{"compound": "amorphous HfO2 with 6.7 OH per nm²", "system": "reaction O-H* + ZnEt2 → O-ZnEt* + C2H6 (ZnEt2 = diethylzinc) at a full inhibitor layer of butanethiol (bound by BuSH + OH* → C4H9S* + H2O; 3.3 per nm²), less one molecule per cell,, 1.19 nm² cell", "method": "rev-vdW-DF2//r2SCAN+rVV10", "remark": "not checked against measurements; one patch of a glass that a learned potential made", "transition-state level, with the zero of energy at the separated reactants [eV]": 0.01, "activation energy E_a referenced to the adsorbed state [eV]": 0.56, "inhibitor-induced shift in transition-state energy (inhibited minus uninhibited surface, each at its best site) [eV]": 0.19, "final-state energy with products adsorbed, relative to reactants at infinite separation [eV]": -1.81, "overall reaction energy, separated reactants to separated products [eV]": -1.47}
{"compound": "clean TiN (100) facet", "system": "reaction [C4H9S]* + Mo(CO)6 → [C4H9S]Mo(CO)5* + CO at a full inhibitor layer of butanethiol (bound by BuSH → C4H9S* + ½ H2; 5.6 per nm²), in-plane cell area 1.78 nm²", "method": "optB88-vdW//r2SCAN+rVV10", "remark": "not checked against measurements; from a constrained structure, not a true saddle; the reference layer relaxed to a lower form", "transition-state level, with the zero of energy at the separated reactants [eV]": 4.79}
{"compound": "bare copper(111)", "system": "reaction [CH3O3S]* + Hf(NMe2)4 → NMe2* + [CH3O3S]Hf(NMe2)3* (Hf(NMe2)4 = tetrakis(dimethylamido)hafnium) at a full inhibitor layer of methanesulfonic acid (bound by MeSO3H → CH3SO3* + ½ H2; 5.4 per nm²), in-plane cell area 1.48 nm²", "method": "r2SCAN+rVV10", "remark": "not checked against measurements; a lower path may exist; an inhibitor lifts off the surface, over an unknown barrier; from a constrained structure, not a true saddle; includes a rearrangement of the surface; other bonds change too; the reference layer relaxed to a lower form; the top may be a constrained point on the way into the layer", "transition-state level, with the zero of energy at the separated reactants [eV]": 0.21}
{"compound": "bare tungsten(110)", "system": "reaction Hf(NMe2)4 → Hf(NMe2)3* + NMe2* (Hf(NMe2)4 = tetrakis(dimethylamido)hafnium) at a full inhibitor layer of pinacolborane (bound by HBpin → BC6H12O2* + ½ H2; 2.7 per nm²), in-plane cell area 1.48 nm²", "method": "rev-vdW-DF2//r2SCAN+rVV10", "remark": "not checked against measurements; from a constrained structure, not a true saddle; the inhibitors move aside, over an unknown barrier", "transition-state level, with the zero of energy at the separated reactants [eV]": 4.31, "activation energy E_a referenced to the adsorbed state [eV]": 4.98, "inhibitor-induced shift in transition-state energy (inhibited minus uninhibited surface, each at its best site) [eV]": 7.31}
{"compound": "amorphous SiO2 with 4.1 OH per nm²", "system": "reaction O-H* + Mo(MeCp)(CO)2(NO) → O-Mo(CO)2(NO)* + MeCpH (Mo(MeCp)(CO)2(NO) = dicarbonyl(methylcyclopentadienyl)(nitrosyl)molybdenum) at a full inhibitor layer of acetic acid (bound by AcOH + OH* → C2H3O2* + H2O; 3.4 per nm²), less one molecule per cell,, 1.45 nm² cell", "method": "ωB97M-V//r2SCAN+rVV10", "remark": "not checked against measurements; a higher saddle may lie on the way; an unconfirmed saddle; one patch of a glass that a learned potential made; the slab has a lower form", "transition-state level, with the zero of energy at the separated reactants [eV]": 1.08, "activation energy E_a referenced to the adsorbed state [eV]": 1.94, "inhibitor-induced shift in transition-state energy (inhibited minus uninhibited surface, each at its best site) [eV]": 0.34}
{"compound": "bare Ru(0001)", "system": "reaction [C6H4FN]H* + Ru(EtCp)2 → [C6H4FN]Ru(EtCp)* + EtCpH (Ru(EtCp)2 = bis(ethylcyclopentadienyl)ruthenium) at a full inhibitor layer of FC6H4NH2 (bound by FC6H4NH2 → C6H5NF* + ½ H2; 2.5 per nm²), 1.57 nm² cell", "method": "optB88-vdW//r2SCAN+rVV10", "remark": "not checked against measurements", "transition-state level, with the zero of energy at the separated reactants [eV]": 1.57, "activation energy E_a referenced to the adsorbed state [eV]": 2.57, "final-state energy with products adsorbed, relative to reactants at infinite separation [eV]": 0.91, "overall reaction energy, separated reactants to separated products [eV]": 0.45}